First-principles data

* Pt6Pd in C2/m, #12: EAM (force field) V/N 15.0 Å^3/atom
* TaSi2C3 in P3m1: rev-vdW-DF2 DOS near EF (about ±0.2 eV) 0.448 states/eV per atom
* Sn4S3Te in Amm2, +0.8% biaxial strain in the (100) plane: r2SCAN a 4.139 angstrom, b lattice parameter 12.07 angstrom, c-axis length 8.819 angstrom, density ρ 5.267 g/cm³, mean nearest-neighbour distance 2.793 angstrom, minimum first-shell distance around S 2.717 angstrom
* K3SeO4F in I4/mcm, #140, applied [100]–[001] shear of +1.5%: PBEsol (remark: doubtful) hole conductivity effective mass (directional harmonic mean) 2.943 m₀
* In2Au in Fm-3m, #225, applied [001]–[110] shear of +5.4%: r2SCAN mean nearest-neighbour distance 2.812 angstrom, minimum first-shell distance around In 2.812 angstrom, longest In bond length in the first coordination shell 2.882 angstrom
* Sn2CdS3 in Cmmm, Amm2 order: r2SCAN V/N 23.1 Å^3/atom
* GaIn7Se4S4 in P3m1, #156: HSE06+D3(BJ) theoretical lowest direct bandgap 1.386 eV
* Y4LuP5 in I4/m, +3% biaxial strain in the (001) plane: OFR2 R(589 nm) 37.58 %, real refractive index (589 nm) 3.329, 589 nm extinction coefficient 1.611, real refractive index (193 nm) 1.689, 193 nm extinction coefficient 2.217
* GaSiO3 in P-31m: LDA effective mass of electrons 0.40 m₀
* Sn3F8 in P2_1/c, #14: rVV10 bulk elastic modulus 30 GPa
* Bi3Ga3Au4 in P3m1, #156, lattice fixed to that of Au4Ga3Sb3: r2SCAN bulk elastic modulus 106 GPa
* Ti2Co in I4/mmm, +2.4% uniaxial strain along [110]: PBEsol mean ε_trans -0.747 %